Simulation summary

According to r²SCAN+rVV10, LaPuCl6 (P-6) has a site moments (Pu) of 4.78 μB.
According to r²SCAN+U+rVV10, K6FeBr8 (I4/mmm) has a site moments (Fe) of 3.69 μB.
According to r²SCAN, Cr3CoNi12 (P4/mmm) has a site moments (Co) of 2.16 μB.
At the r²SCAN+U+rVV10 level, PbInVCl6 (P312) shows a site moments (V) of 1.77 μB.
According to r²SCAN, Fe4CoGe2 (R-3m) has a site moments (Co) of 1.20 μB and a site moments (Ge) of -0.05 μB.
At the r²SCAN+rVV10 level, NpSn2Cl8 (C2/m) shows a site moments (Np) of 2.84 μB.
According to r²SCAN, Ti4Ir2Pd3 (C2/m) has a site moments (Ir) of -0.06 μB.
At the r²SCAN level, CuAl2S4 (P-42m) shows a site moments (Cu) of 0.34 μB and a site moments (S) of 0.11 μB.
At the r²SCAN+U level, Cs4Pb3PuBr12 (C2/m) shows a site moments (Pu) of 5.51 μB.
According to r²SCAN, V2Co9Ga (P4/mmm) has a site moments (V) of -1.18 μB and a site moments (Ga) of -0.07 μB.
According to r²SCAN, Mn2Co5SnB2 (P4/mbm) has a site moments (Mn) of 3.62 μB, a site moments (Sn) of -0.04 μB and a site moments (B) of -0.12 μB.
According to r²SCAN, TaMnFeCo (F-43m) has a site moments (Ta) of -0.35 μB, a site moments (Mn) of 3.30 μB, a site moments (Fe) of 1.37 μB and a site moments (Co) of 1.21 μB.
According to r²SCAN, NiPd2Cu (P4/mmm) has a site moments (Ni) of 0.94 μB and a site moments (Pd) of 0.23 μB.
According to r²SCAN, Zr2FeZn3 (R-3m) has a site moments (Zr) of -0.64 μB and a site moments (Fe) of 2.80 μB.
At the r²SCAN+rVV10 level, Li3CeU3Se8 (R-3m) shows a site moments (Ce) of 0.90 μB and a site moments (U) of 2.45 μB.
According to r²SCAN, NaAu2O4 (I41/a) has a site moments (Au) of 0.12 μB and a site moments (O) of 0.17 μB.
At the r²SCAN+rVV10 level, Tl3AgU2Se6 (C2/m) shows a site moments (U) of 2.03 μB.
According to r²SCAN, Ta6PtSn (Pm-3) has a site moments (Ta) of 0.06 μB and a site moments (Pt) of 0.08 μB.
At the r²SCAN+U level, Ca3Mn2V3O12 (Ia-3d) shows a site moments (Mn) of 4.12 μB and a site moments (V) of 0.43 μB.
According to r²SCAN, Li3Y2NpSe6 (C2/m) has a site moments (Np) of 3.70 μB.
At the r²SCAN level, Fe2PtAl (F-43m) shows a site moments (Pt) of 0.26 μB and a site moments (Al) of -0.07 μB.
At the r²SCAN+rVV10 level, Cs2AgAmI6 (Fm-3m) shows a site moments (Ag) of -0.04 μB, a site moments (Am) of 6.09 μB and a site moments (I) of -0.04 μB.
According to r²SCAN+rVV10, Na2LiPuCl6 (R3) has a site moments (Pu) of 4.69 μB.
According to r²SCAN+rVV10, Rb3PaU3Se8 (R-3m) has a site moments (Pa) of 1.07 μB and a site moments (U) of 2.64 μB.
According to r²SCAN, LaYCoCu (Amm2) has a site moments (La) of -0.15 μB, a site moments (Y) of -0.15 μB and a site moments (Co) of 1.40 μB.
At the r²SCAN level, Na3Sc2RuO6 (C2/m) shows a site moments (Ru) of 0.66 μB.
At the r²SCAN level, AgCu2InF8 (I-4) shows a site moments (Ag) of 0.06 μB.
At the r²SCAN level, UMo13P9 (P-6m2) shows a site moments (U) of 1.92 μB.
According to r²SCAN, Ni3RhZn (P21/m) has a site moments (Rh) of 0.57 μB.
At the r²SCAN level, Li3Np3RuS8 (R-3m) shows a site moments (Np) of 3.36 μB and a site moments (Ru) of -0.60 μB.
At the r²SCAN+U level, Eu2Cu(SO4)2(OH)4 (P2_1/c) shows a site moments (Eu) of 6.05 μB and a site moments (Cu) of 0.63 μB.
At the r²SCAN+U+rVV10 level, KBa2MnCl8 (P-1) shows a site moments (Mn) of 3.78 μB.